| Formula | Space group | System | Functional | Remark | Result | lab value |
|---|---|---|---|---|---|---|
| tetragonal Mg4SSe2Te | P-4m2 | - | LDA | - | min. optical phonon freq. at Γ (imag. as negative) 47.15 cm-1; direction-averaged optical dielectric constant 4.993; directionally averaged long-wavelength refractive index 2.235; birefringence (ne − no) 0.000 | - |
| Na2SrPbCl6 | R3 | +1.12% shear strain between [11-20] and [1-100] | r2SCAN | without LO-TO splitting | maximum zone-center phonon frequency (no LO-TO splitting) 220 cm-1 | - |
| trigonal SrMn2Sb2 | P-3m1 | -1% equibiaxial strain in (0001) | HSE06 | not the ground state; doubtful: it relaxed to a cell whose proportions differ from the given one's by over 8%; without LO-TO splitting | maximum zone-center phonon frequency (no LO-TO splitting) 179 cm-1 | - |
| Cu4Zn3Al | I4/mmm | - | r2SCAN | without LO-TO splitting | maximum zone-center phonon frequency (no LO-TO splitting) 295 cm-1 | - |
| orthorhombic CdB2O4 | Cccm | -0.8% axial strain in the [100] direction | r2SCAN+D3(BJ)-ATM | - | theoretical band gap 3.79 eV | - |
| monoclinic GaTe | - | +4.5% axial strain in the [010] direction | rVV10 | doubtful: the gap is so narrow that the bands may be crossed or inverted | theoretical direct gap Eg,dir 0.130 eV | unstrained GaTe (C2/m): band gap 1.66 eV (298 K) |
| monoclinic PbSnSSe | P2/m | -1.5% [100] uniaxial strain, lateral dimensions fixed | PBEsol | without LO-TO splitting | maximum zone-center phonon frequency (no LO-TO splitting) 205 cm-1 | - |
| tetragonal CoAgSn4 | P4/mmm | - | PBEsol | - | electronic density of states near the Fermi level (within about 0.2 eV) 0.554 states/eV per atom; Drude plasma energy ħω_p averaged over directions 5.076 eV; intraband plasma energy for polarisation parallel to the basal plane 5.060 eV; ωp ∥ c 5.108 eV; direction-averaged resistivity scaling figure of merit (ρ0λ) 13.31 10⁻¹⁶ Ω m²; in-plane ρλ product 14.16 10⁻¹⁶ Ω m² | - |